* Al- and F-doped o-Hf0.5Zr0.5O2 (Pca2₁), Al on 3.12% of cation sites and F on 1.56% of anion sites, unstressed, disorder represented by a single Zr16Hf15AlO63F quasirandom cell: r2SCAN+rVV10 effective coordination number of Al 6.0, mean bond length of Al 1.946 Å, effective coordination number of Hf 6.7, mean bond length of Hf 2.128 Å, effective coordination number of Zr 6.7, mean bond length of Zr 2.142 Å
* wurtzite Al0.67Sc0.33N with 12.5% Zn on the cation sublattice compensated by V_N on 4.17% of N sites, unstressed, disorder represented by a single Al26Sc16Zn6N46 quasirandom cell: r2SCAN+rVV10 effective coordination number of Al 3.9, mean bond length of Al 1.898 Å, effective coordination number of Sc 4.0, mean bond length of Sc 2.092 Å, effective coordination number of Zn 3.1, mean bond length of Zn 1.974 Å
* zinc-blende Al0.75Sc0.25N co-doped with 4.17% Zn on the cation sublattice and 4.17% O on the anion sublattice, unstressed, disorder represented by a single Al34Sc12Zn2N46O2 quasirandom cell: r2SCAN+rVV10 effective coordination number of Al 4.0, mean bond length of Al 1.904 Å, effective coordination number of Sc 4.0, mean bond length of Sc 2.060 Å, effective coordination number of Zn 3.7, mean bond length of Zn 2.018 Å
* boron-doped Al0.75Sc0.25N, rocksalt phase, doping level 4.17% of cation sites, unstressed, disorder represented by a single Al34Sc12B2N48 quasirandom cell: r2SCAN+rVV10 effective coordination number of Al 5.7, mean bond length of Al 2.047 Å, effective coordination number of Sc 5.8, mean bond length of Sc 2.155 Å, effective coordination number of B 3.0, mean bond length of B 1.501 Å
* Al-doped polar orthorhombic HfO2 (Pca2₁) with Al on 6.25% of cation sites and charge-compensating vacancies on 1.56% of O sites, 0% biaxial strain relative to the polar phase's (111) plane, lowest-energy orientation for this phase, one Hf30Al2O63 SQS cell: r2SCAN+rVV10 effective coordination number of Al 5.0, mean bond length of Al 1.901 Å, effective coordination number of Hf 6.6, mean bond length of Hf 2.122 Å, effective coordination number of O 3.3, mean bond length of O 2.106 Å
* Mg/V co-substituted AlN in the layered hexagonal phase, kept flat, with cation-site fractions of 16.7% and 8.33%, respectively, unstressed, disorder represented by a single Al36Mg8V4N48 quasirandom cell: r2SCAN+rVV10 effective coordination number of Al 4.7, mean bond length of Al 1.951 Å, effective coordination number of Mg 4.9, mean bond length of Mg 2.063 Å, effective coordination number of V 4.4, mean bond length of V 1.890 Å
* Ga0.75Sc0.25N, layered hexagonal, buckling suppressed by constraint, Al dopant on 50% of cation sites, unstressed, disorder represented by a single Al24Sc12Ga12N48 quasirandom cell: r2SCAN+rVV10 effective coordination number of Al 4.5, mean bond length of Al 1.963 Å, effective coordination number of Ga 4.4, mean bond length of Ga 2.005 Å, effective coordination number of Sc 4.8, mean bond length of Sc 2.112 Å
* lanthanum-doped Al0.75Sc0.25N, rocksalt phase, doping level 4.17% of cation sites, unstressed, disorder represented by a single Al34Sc12La2N48 quasirandom cell: r2SCAN+rVV10 effective coordination number of Al 5.6, mean bond length of Al 2.059 Å, effective coordination number of Sc 5.8, mean bond length of Sc 2.175 Å, effective coordination number of La 5.9, mean bond length of La 2.327 Å
* wurtzite Al0.75Sc0.25N doped with Zr (12.5% of cation sites), charge-compensated by cation vacancies (4.17% of cation sites), unstressed, disorder represented by a single Al28Sc12Zr6N48 quasirandom cell: r2SCAN+rVV10 effective coordination number of Al 4.0, mean bond length of Al 1.906 Å, effective coordination number of Zr 4.4, mean bond length of Zr 2.104 Å, effective coordination number of Sc 4.1, mean bond length of Sc 2.096 Å
* cubic rocksalt (B1) AlN with zinc and silicon substituting 4.17% and 4.17% of the cations, respectively, unstressed, disorder represented by a single Al44Zn2Si2N48 quasirandom cell: r2SCAN+rVV10 effective coordination number of Al 6.0, mean bond length of Al 2.018 Å, effective coordination number of Si 6.0, mean bond length of Si 1.938 Å, effective coordination number of Zn 6.0, mean bond length of Zn 2.115 Å
* wurtzite AlN with Mg on 16.7% of the cation sites and Si on 16.7% of the cation sites, (0001) film at +1% biaxial strain, one quasi-random Al32Mg8Si8N48 cell: r2SCAN+rVV10 effective coordination number of Al 3.9, mean bond length of Al 1.893 Å, effective coordination number of Mg 3.9, mean bond length of Mg 2.041 Å, effective coordination number of Si 3.9, mean bond length of Si 1.775 Å
* wurtzite-structure AlN containing 16.7 at.% magnesium and 8.33 at.% tantalum relative to total cations, unstressed, disorder represented by a single Al36Mg8Ta4N48 quasirandom cell: r2SCAN+rVV10 effective coordination number of Al 3.9, mean bond length of Al 1.894 Å, effective coordination number of Mg 3.9, mean bond length of Mg 2.046 Å, effective coordination number of Ta 3.9, mean bond length of Ta 1.943 Å
* zinc blende AlN co-doped with 4.17% Mg and 4.17% Hf on the cation sites, unstressed, disorder represented by a single Al44Mg2Hf2N48 quasirandom cell: r2SCAN+rVV10 effective coordination number of Al 4.0, mean bond length of Al 1.894 Å, effective coordination number of Hf 4.0, mean bond length of Hf 2.026 Å, effective coordination number of Mg 3.9, mean bond length of Mg 2.034 Å